Calculations on the gas-phase dissociative electron attachment e⁻ + As(NH2)(NHtBu)2 → As(NH2)(NHtBu) + NHtBu⁻ with ωB97M-V//ωB97X-D3(BJ) (remark: not checked against measurements) yield a thermodynamic threshold energy at 0 K of 2.04 eV. With PBEsol ΔSCF on r2SCAN+rVV10 geometries, we obtain for a surface O atom (bonded to H and Ir, and to Si of the adsorbate; 1.1 Å above the adsorbate-free surface's top heavy atom) beside reacted SiH2(NMe2)2 (split into C4H12N2Si (on Ir and O), H (on O) and H (on Ir)) on Ir(111), with a quarter layer of O in fcc hollows (2×2) (coverage 0.98 per nm²) (remark: its lab check passed, but had no case like this; other products may be lower) an O 1s core-level binding energy relative to E<sub>F</sub> (calibrated against one experimental peak) of 532.00 eV.